First-principles data

Calculations on a sheet of AgBiOCl2 (Cmcm) (1 layer) with PET-MAD-S 1.6+D3(BJ) (machine-learned potential) yield a cleavage energy of 1.02 J m-2.
With LDA, we obtain for a freestanding sheet of As2S3 (P-1, #2) (layer number N = 1) (remark: doubtful: it includes the strain energy of another functional's geometry) a cleavage energy of 0.25 J m-2.
Calculations on a freestanding sheet of rhombohedral WS2 (layer number N = 1) with r²SCAN+D3(BJ) yield a cleavage energy of 0.46 J m-2.
With r²SCAN+D3(BJ), we obtain for a sheet of HfZrSe4 (C2/m) (1 layer) a cleavage energy of 0.34 J m-2.